reaction CH3OH* → CH3O* + H* on Ru(10-15) precovered with 1.2 DMBD per nm², 1.69 nm² cell, dmbd: 2,3-dimethylbutadiene
functional: harmonic transition-state theory on RPBE//rev-vdW-DF2
remark: any barrier to entering the layer is left out
log10 γ (reaction probability per gas-phase collision with the surface, no blocking by the layer, 300 °C): -5.0

reaction Rh(EtCp)(cod)* → Rh(EtCp)* + cod* on Rh(111) precovered with 10.2 H per nm², 1.57 nm² cell, cod: 1,5-cyclooctadiene
functional: harmonic transition-state theory on rev-vdW-DF2
remark: this method missed its lab check on clean surfaces' barriers; any barrier to entering the layer is left out; DFT didn't follow the whole path; may be too fast, as any rise to the separated fragments isn't counted
log10 γ (reaction probability per gas-phase collision with the surface, no blocking by the layer, 300 °C): -4.3

MoOF4* dissociation to MoOF3* + F* on O/Mo(110) with 10.7 O atoms/nm², surface cell area 1.12 nm²
functional: harmonic transition-state theory on r²SCAN+rVV10//rev-vdW-DF2
remark: the same calculation in rev-vdW-DF2 missed its lab check on clean surfaces' barriers; the layer has a lower arrangement that the search missed; the layer rearranges into a higher form than its reference, and a lower one may exist
log10 γ (reaction probability per gas-phase collision with the surface, no blocking by the layer, 300 °C): 0.0

IrH(PF3)4* dissociation to Ir(PF3)4* + H* on N/Ir(111) with 3.7 N atoms/nm², surface cell area 1.61 nm²
functional: harmonic transition-state theory on RPBE//rev-vdW-DF2
remark: the barrier may be too low, as DFT didn't follow the whole path; any barrier to entering the layer is left out
log10 γ (reaction probability per gas-phase collision with the surface, no blocking by the layer, 300 °C): -21.2

reaction Ti(CH3)2Cp2* → Ti(CH2)(CH3)Cp2* + H* on Si-terminated C54-TiSi2(111) precovered with 17.6 Ti per nm², surface cell area 1.82 nm²
functional: harmonic transition-state theory on r²SCAN+rVV10//rev-vdW-DF2
remark: the same calculation in rev-vdW-DF2 missed its lab check on clean surfaces' barriers; the program warned about an electronic state; may be too fast, as any rise to the separated fragments isn't counted
log10 of the reaction probability per gas-surface collision at 300 °C: 0.0